## CrPuO4(OH)2 (No. 2)
r2SCAN results
effective density of valence states at 300 K: 2e+19 per cm³
distance to the next valence band of its spin: 0.63 eV
distance to the valence top of the other spin: 1.15 eV

## K2UWO6 (No. 139)
r²SCAN+U results
hole mass (in the ab plane): 3.2 m_e

## MoFe3 (No. 225)
r2SCAN results
elastic constant (C11): 307 GPa
elastic constant (C12): 148 GPa
elastic constant (C44): 103 GPa

## KCa2PuO6 (No. 146)
r²SCAN+U results
magnetisation: 0.074 T

## Ba8AgBi5 (No. 82)
r²SCAN+rVV10 results
bulk modulus: 26 GPa

## Ti2VO4 (Fdd2)
r²SCAN+U results
electron effective mass: 2.10 m_e

## Sr2IrPtAl4 (No. 38)
r2SCAN results
absorption of a small sphere in water (400 to 700 nm): 28 μm²/μm³
absorption of a small sphere in water (700 to 1350 nm): 6.7 μm²/μm³

## ZrMnAl (No. 74)
r2SCAN results
colour CIELAB (L*): 76
colour CIELAB (a*): 3
colour CIELAB (b*): 3
colour CIELAB (C*): 4